crystal & symmetry & theory & result \\
\hline
Pr-Os compound PrOs$_2$ & #227 & r2SCAN, with independent particles & film's extinction coefficient k at 193 nm 2.32; film's refractive index n at 193 nm 1.50; thickness for an optical density of 3 at 193 nm 47 nm \\
Sr$_2$La$_3$Nb$_3$O$_{14}$ (strontium lanthanum niobium oxide) & #5 & r2SCAN with the gap of HSE06, with independent particles & film's extinction coefficient k at 193 nm 1.13; film's refractive index n at 193 nm 2.17 \\
Mg$_7$NiO$_8$ (magnesium nickel oxide) & #123 & r2SCAN+U with the gap of HSE06, with independent particles & film's extinction coefficient k at 193 nm 0.15; film's refractive index n at 193 nm 1.86 \\
LN-type ZnTiO$_3$ & - & r2SCAN with the gap of HSE06, with independent particles & film's extinction coefficient k at 193 nm 1.25; film's refractive index n at 193 nm 2.15 \\
Cu$_5$ZnTi$_4$Ta$_4$O$_{24}$ & #16 & r2SCAN+U with the gap of HSE06, with independent particles & film's extinction coefficient k at 193 nm 1.15; film's refractive index n at 193 nm 2.20 \\
γ-AgI & - & r2SCAN with the gap of HSE06, with independent particles & film's extinction coefficient k at 193 nm 1.23; film's refractive index n at 193 nm 2.71 \\
Co-Pt-Ga compound Co$_4$PtGa$_5$ & #123 & r2SCAN, with independent particles & film's extinction coefficient k at 193 nm 2.73; film's refractive index n at 193 nm 2.60; thickness for an optical density of 3 at 193 nm 37 nm \\
AcI$_2$ (actinium iodide) & #139 & r2SCAN, with independent particles & film's extinction coefficient k at 193 nm 1.97; film's refractive index n at 193 nm 2.74 \\
HfIr$_3$B$_4$ (hafnium iridium boride) & #176 & r2SCAN, with independent particles & film's extinction coefficient k at 193 nm 2.06; film's refractive index n at 193 nm 2.12; thickness for an optical density of 3 at 193 nm 51 nm \\
Ac2HPO2 & Cm & r2SCAN+D4 with the gap of HSE06, with independent particles & film's extinction coefficient k at 193 nm 1.26; film's refractive index n at 193 nm 2.88 \\
GaNbO$_4$ (gallium niobium oxide) & #109 & r2SCAN with the gap of HSE06, with independent particles & film's extinction coefficient k at 193 nm 1.56; film's refractive index n at 193 nm 2.32 \\
Ge2As2S7 & P21/c & r2SCAN with the gap of HSE06, with independent particles & film's extinction coefficient k at 193 nm 1.43; film's refractive index n at 193 nm 2.46 \\
La$_2$O$_2$Te & #139 & r2SCAN+rVV10 with the gap of HSE06, with independent particles & film's extinction coefficient k at 193 nm 1.26; film's refractive index n at 193 nm 2.39 \\
CdIn$_7$Ga$_2$ON$_9$ & #1 & r2SCAN with the gap of HSE06, with independent particles & film's extinction coefficient k at 193 nm 1.13; film's refractive index n at 193 nm 2.24 \\
Ca2PdO4 & Pbam & r2SCAN with the gap of HSE06, with independent particles & film's extinction coefficient k at 193 nm 1.98; film's refractive index n at 193 nm 1.53 \\
YAg$_3$S$_3$ (yttrium silver sulfide) & #148 & r2SCAN with the gap of HSE06, with independent particles & film's extinction coefficient k at 193 nm 1.62; film's refractive index n at 193 nm 2.28 \\
Ni$_2$FeS$_3$ (nickel iron sulfide) & #193 & r2SCAN with the gap of HSE06, with independent particles & film's extinction coefficient k at 193 nm 1.06; film's refractive index n at 193 nm 2.18 \\
Ag-In compound AgIn$_2$ & #225 & r2SCAN, with independent particles & film's extinction coefficient k at 193 nm 1.50; film's refractive index n at 193 nm 0.63; thickness for an optical density of 3 at 193 nm 78 nm \\
CoFe$_2$N$_3$ (cobalt iron nitride) & #44 & r2SCAN, with independent particles & film's extinction coefficient k at 193 nm 1.44; film's refractive index n at 193 nm 1.28 \\
NbIr2B2 & Imm2 & r2SCAN, with independent particles & film's extinction coefficient k at 193 nm 2.15; film's refractive index n at 193 nm 2.18; thickness for an optical density of 3 at 193 nm 49 nm \\
BaY$_2$ReIrH$_{12}$ & #160 & r2SCAN with the gap of HSE06, with independent particles & film's extinction coefficient k at 193 nm 1.26; film's refractive index n at 193 nm 2.67 \\
Co3NiSi8 & Pm-3m & r2SCAN, with independent particles & film's extinction coefficient k at 193 nm 2.82; film's refractive index n at 193 nm 2.46; thickness for an optical density of 3 at 193 nm 36 nm \\
Ca$_5$MgZn$_8$O$_2$N$_8$ & #166 & r2SCAN with the gap of HSE06, with independent particles & film's extinction coefficient k at 193 nm 1.29; film's refractive index n at 193 nm 2.21 \\
CoFe$_2$Se$_2$S & #59 & r2SCAN with the gap of HSE06, with independent particles & film's extinction coefficient k at 193 nm 0.98; film's refractive index n at 193 nm 2.09 \\